Computed values

Within HSE06 hybrid DFT, Na2MnFeO4 in P2/m is found to have a size of the largest magnetic moment inside any iron atomic sphere of 3.99 μB, a size of the largest magnetic moment inside any manganese atomic sphere of 3.36 μB and a size of the largest magnetic moment inside any oxygen atomic sphere of 0.20 μB.
ScPtGaSi in Amm2 was studied in r2SCAN meta-GGA, where its Sc 3d PDOS per atom integrated over occupied states equals 1.9, its centroid of the occupied Sc 3d PDOS (EF = 0) equals -2.77 eV, its Pt 5d PDOS per atom integrated over occupied states equals 8.9, its centroid of the occupied Pt 5d PDOS (EF = 0) equals -4.87 eV, its Ga 4s PDOS per atom integrated over occupied states equals 1.1 and its centroid of the occupied Ga 4s PDOS (EF = 0) equals -7.90 eV.
Zr₂Ru₅GeB₂ in P4/mbm was studied in r2SCAN meta-GGA, where its electric field gradient Vzz at Zr equals -6.24 ×10²¹ V/m², its Zr quadrupolar asymmetry parameter ηQ equals 0.47, its magnitude of the Zr quadrupole coupling constant equals 26.6 MHz, its highest NQR transition frequency for Zr equals 7.67 MHz, its electric field gradient Vzz at Ge equals 7.14 ×10²¹ V/m² and its Ge quadrupolar asymmetry parameter ηQ equals 0.00.
TiNbMoZn in P4mm was studied in r2SCAN meta-GGA, where its L* value equals 79, its a* equals 2, its CIE b* equals -2 and its chroma in the CIE L*a*b* colour space equals 3.
Within r²SCAN+rVV10, CdICl in P21/m is found to have a conduction-band effective mass of 0.34 m0.
BiAuSe in P3m1 was studied in r²SCAN+rVV10, where its worst-axis resistivity scaling figure of merit ρ0 × λ equals 24.9 ×10⁻¹⁶ Ω m².
Within r2SCAN meta-GGA, Gd₂MgO₂Se₂ in P4₂/nmc is found to have a Néel temperature of 2.1 K, a mean-field critical temperature of 11 K, a ΘCW of -26 K, an energy width of the spin-wave spectrum of 0.84 meV, a maximum magnon velocity of 0.15 km/s and a lowest magnon velocity of 0.06 km/s.
Ca₂IrAgC in P4/mmm was studied in r2SCAN meta-GGA, where its orbital-resolved DOS at EF for Ca 3d (eV⁻¹ per Ca atom) equals 0.28, its orbital-resolved DOS at EF for Ir 5d (eV⁻¹ per Ir atom) equals 0.32, its orbital-resolved DOS at EF for Ag 4d (eV⁻¹ per Ag atom) equals 0.018 and its orbital-resolved DOS at EF for C 2p (eV⁻¹ per C atom) equals 0.22.
Within r2SCAN meta-GGA, TaV₆Mo₅ in Cmmm is found to have a reflectance (λ = 450 nm) of 56 %, a reflectance (λ = 550 nm) of 60 %, a reflectance (λ = 633 nm) of 59 % and a reflectance (λ = 650 nm) of 60 %.
orthorhombic SrTcO₃ was studied in r2SCAN meta-GGA, where its hole effective mass along c equals 2.7 m0, its a-axis hole mass mh,a equals 2.7 m0 and its effective mass of holes in the b direction equals 3.0 m0.
AcTeBr in Pnma was studied in r²SCAN+rVV10, where its VB1–VB2 splitting equals 0.13 eV.
Within r²SCAN+rVV10 shifted to the HSE06 gap, CeYSe₃ in Cmcm is found to have a long-wavelength refractive index of 2.57, an ε_inf of 6.60, a RI at 589 nm of 2.72, a double refraction at long wavelengths of 0.138, a Δn(589 nm) of 0.147 and a direct optical absorption onset E_onset at 1 μm⁻¹ of 1.72 eV.